Calculated properties

With HSE06, we obtain for V_{N}–Ca_{Al} in wurtzite aluminium nitride [P63mc, #186] (charge +1, spin 1/2, about Cs symmetry, nucleus: N with 4 Al at 1.85 to 1.93 Å, 1.85 Å from the atom with the most spin, mean of 2 alike) a principal component of A(¹⁴N) with the smallest absolute value of 3.88 MHz, a ¹⁴N A-tensor eigenvalue of intermediate magnitude of 3.91 MHz, a largest-magnitude principal component of the nitrogen-14 hyperfine interaction of 7.03 MHz and a core-polarization contribution to the ¹⁴N isotropic hyperfine coupling constant of -0.87 MHz.
With HSE06, we obtain for a N_{Ga} center in alpha-gallium(III) nitride (charge -2, spin 1, about C1 symmetry, nucleus: N with 1 N at 1.27 Å and 2 Ga at 1.91 to 1.92 Å, 1.27 Å from the atom with the most spin) (remark: the state is in doubt; the ground state is unsure) a principal component of A(¹⁴N) with the smallest absolute value of 5.77 MHz, a ¹⁴N A-tensor eigenvalue of intermediate magnitude of -6.08 MHz, a largest-magnitude principal component of the nitrogen-14 hyperfine interaction of 27.1 MHz and a core-polarization contribution to the ¹⁴N isotropic hyperfine coupling constant of -14.6 MHz.
With HSE06, we obtain for B on N's site in BN [F-43m] (charge 0, spin 1, about Cs symmetry, nucleus: N with 4 B at 1.55 to 1.58 Å, 2.6 Å from the atom with the most spin, mean of 2 alike) (remark: the ground state is unsure) a principal component of A(¹⁴N) with the smallest absolute value of 2.38 MHz, a ¹⁴N A-tensor eigenvalue of intermediate magnitude of 2.61 MHz, a largest-magnitude principal component of the nitrogen-14 hyperfine interaction of 6.96 MHz and a core-polarization contribution to the ¹⁴N isotropic hyperfine coupling constant of -1.25 MHz.
Calculations on N_{O}–Cl_{O} in monoclinic gallia (charge +1, spin 1/2, on the O site with 3 Ga at a mean 1.91 Å and the O site with 3 Ga at a mean 1.87 Å, about C1 symmetry, nucleus: N with 3 Ga at 1.89 to 1.93 Å, part of the defect and with the most spin) with HSE06 yield a principal component of A(¹⁴N) with the smallest absolute value of -7.32 MHz, a ¹⁴N A-tensor eigenvalue of intermediate magnitude of -7.50 MHz, a largest-magnitude principal component of the nitrogen-14 hyperfine interaction of 117 MHz and a core-polarization contribution to the ¹⁴N isotropic hyperfine coupling constant of -42.1 MHz.
With HSE06, we obtain for N_{O}–F_{O} in θ-aluminium oxide (charge -1, spin 1/2, on the O site with 3 Al at a mean 1.83 Å and the O site with 4 Al at a mean 1.93 Å, about C1 symmetry, nucleus: N with 4 Al at 1.81 to 1.91 Å, part of the defect, 4.23 Å from the atom with the most spin) (remark: this charge is never the stable one) a principal component of A(¹⁴N) with the smallest absolute value of 2.05 MHz, a ¹⁴N A-tensor eigenvalue of intermediate magnitude of 2.05 MHz, a largest-magnitude principal component of the nitrogen-14 hyperfine interaction of 2.45 MHz and a core-polarization contribution to the ¹⁴N isotropic hyperfine coupling constant of -0.01 MHz.
Calculations on Zn_{Sn}–N_{O} in cassiterite (stannic oxide) (charge -2, spin 1/2, about C2v symmetry, nucleus: N with 1 Zn at 2.06 Å and 2 Sn at 2.08 Å, part of the defect and with the most spin) with HSE06 yield a principal component of A(¹⁴N) with the smallest absolute value of -13.8 MHz, a ¹⁴N A-tensor eigenvalue of intermediate magnitude of -14.9 MHz, a largest-magnitude principal component of the nitrogen-14 hyperfine interaction of 109 MHz and a core-polarization contribution to the ¹⁴N isotropic hyperfine coupling constant of -42.8 MHz.
Calculations on Hf on Si's site next to Hf on Si's site in β-Si3N4 [P63/m] (charge -1, spin 1/2, about C1 symmetry, nucleus: N with 2 Si at 1.67 to 1.68 Å and 1 Hf at 2.02 Å, 2.02 Å from the atom with the most spin) with HSE06 yield a principal component of A(¹⁴N) with the smallest absolute value of 6.18 MHz, a ¹⁴N A-tensor eigenvalue of intermediate magnitude of 6.32 MHz, a largest-magnitude principal component of the nitrogen-14 hyperfine interaction of 11.9 MHz and a core-polarization contribution to the ¹⁴N isotropic hyperfine coupling constant of -1.30 MHz.
Calculations on Cu_{i}–N_{O} in baddeleyite-type hafnium dioxide (charge +1, spin 1/2, on the O site with 3 Hf at a mean 2.08 Å, about C1 symmetry, nucleus: N with 1 Cu at 1.90 Å and 3 Hf at 2.09 to 2.14 Å, part of the defect, 1.9 Å from the atom with the most spin) with HSE06 yield a principal component of A(¹⁴N) with the smallest absolute value of 2.18 MHz, a ¹⁴N A-tensor eigenvalue of intermediate magnitude of 2.29 MHz, a largest-magnitude principal component of the nitrogen-14 hyperfine interaction of 23.2 MHz and a core-polarization contribution to the ¹⁴N isotropic hyperfine coupling constant of -6.57 MHz.